According to r2SCAN, In2MnS2Se2 (C2, #5) (parallel spins) has a largest spin moment on one atom of 4.271 μB. At the PET-MAD-S 1.6 (machine-learned potential) level, CuGa2Rh4Zn (P4/mmm, #123) (P4/mmm atomic arrangement with 33% mixed pairs) shows a volume of 13.2 Å³ per atom. According to r2SCAN, CuNi3Pt4 (P4/mmm, #123) (remark: doubtful) has an elastic constant C44 of 123.1 GPa, a Poisson's ratio (Hill average) of 0.323, a longitudinal speed of sound in a polycrystal of 4.670 km/s, a transverse speed of sound in a polycrystal of 2.389 km/s and an elastic Debye temperature of 336.9 K. According to rev-vdW-DF2, Cu3NbV2 (P4/mmm, #123) has an energy of formation of 0.14 eV per atom. At the LDA (VWN) level, In2Lu (P6/mmm, #191) shows a density of states within about 0.2 eV of the Fermi level of 0.397 states/eV per atom and a mean Fermi velocity of 6.446 10⁵ m/s. According to HISS+SOC, Br4C (I-42m, #121) has a calculated band gap of 4.84 eV. At the LDA level, TiNi2Pt (P4/mmm) shows a density of states within about 0.2 eV of the Fermi level of 0.359 states/eV per atom and a mean Fermi velocity of 2.266 10⁵ m/s. At the PBEsol level, As4GaIn5Sb2 (P3m1, #156) (remark: without LO-TO splitting) shows a top optical phonon of 243 cm⁻¹. According to r2SCAN, O5Ti4 (I4/m, #87) ((100) biaxial strain, ε = -1%) has a density of states within about 0.2 eV of the Fermi level of 0.449 states/eV per atom, an energy relative to the unstrained cell of -0.173 meV/atom and a mean in-plane stress, positive in tension of -0.692 GPa. According to HSE06+D3(BJ), C22H15Cl2O6P (P1, #1) (remark: doubtful: it includes the strain energy of another functional's geometry) has an energy of formation of -0.29 eV per atom. According to HSE06, ordered Zn0.5Cd0.5TlF3 (P4/mmm, #123) (pressurized to 3 GPa) has a calculated band gap of 5.13 eV. According to SevenNet-0 (machine-learned potential), Co3Nb2Ru7 (Pm, #6) has an energy of formation of 0.02 eV per atom.